First-principles data

Ge substituting for Ni in Ni2B (space group I4/mcm) (1 in 16) was studied in HSE12s, where its D(E) averaged from about 0.4 eV below to about 0.4 eV above E_F equals 0.292 states/eV per atom. rhombohedral NaTmS2 (space group No. 166) was studied in PBEsol+SOC, where its D(E) averaged from about 0.4 eV below to about 0.4 eV above E_F equals 1.556 states/eV per atom, its largest atomic spin magnetic moment equals 1.488 Bohr magnetons and its largest orbital moment magnitude on any atom equals 2.557 Bohr magnetons.